Computed values

1. KCdCl3 (Pnma), at 300 K: r²SCAN+rVV10 lattice thermal conductivity along the a axis within a single 100 nm grain 0.64 W/m·K, κL ∥ b (within one 100 nm grain) 1.2 W/m·K, c-axis lattice thermal conductivity of a single 100 nm grain 0.55 W/m·K
2. La2MnO6 (#15), at 300 kelvin: r²SCAN+U lattice thermal conductivity along the a axis within a single 100 nm grain 1.8 W/m·K, κL ∥ b (within one 100 nm grain) 2.6 W/m·K, c-axis lattice thermal conductivity of a single 100 nm grain 2.9 W/m·K